DFT (r2SCAN) predicts that N on C's site at the C core of the basal 90° Shockley partial in SiC (P6₃mc) (4H polytype, Burgers vector 1/3⟨1-100⟩, line along ⟨11-20⟩, glide plane (0001), core structure: glide set, with the single-period reconstruction, one defect per 12.3 Å of line) (remark: this method missed its lab check in Si; the clean core has a lower form, which was corrected for) has a binding energy to the dislocation in charge state +1 (positive = attractive) of 0.53 eV.
dielectric-dependent r²SCAN hybrid on r²SCAN geometries gives P on Ga's site at the Ga core of the 30° Shockley partial in GaAs (F-43m) (Burgers vector 1/6⟨112⟩, line along ⟨110⟩, glide plane (111), core structure: glide set, with its core atoms paired along the line, one defect per 16.0 Å of line) (remark: the same calculation in r2SCAN missed its lab check in Si; includes the potential of a charged line, which depends on the cell) a binding energy to the dislocation in charge state +2 (positive = attractive) of 1.69 eV.